Simulation summary

| crystal | space group | case | method | remark | result |
|---|---|---|---|---|---|
| CoFe | P2/c | (001)-oriented surface, 8.0 Å thin film | PBEsol | - | electronic DOS in a window of about ±0.2 eV centered on the Fermi energy 0.979 states/eV per atom; spin polarization near EF -59.18 %; maximum local spin moment 2.764 μ_B |
| CuPt-ordered AlInP2 | R3m | (11-20)-oriented surface, 10.1 Å thin film | LDA | doubtful: it includes the strain energy of another functional's geometry | surface energy σ 0.91 J m⁻² |